{"formula": "HfOI2", "sg": "R3m", "xc": "TASK", "median energy of the optical transitions [eV]": 6.511}
{"formula": "tetragonal NdIrSb", "sg": "No. 109", "xc": "HSE06", "net moment [μB/atom]": 1.06}